{"formula": "orthorhombic Au10BiCa", "sg": "Pmmm", "xc": "r²SCAN", "bulk resistivity times mean free path along the axis where the product is largest [×10⁻¹⁶ Ω m²]": 24.0}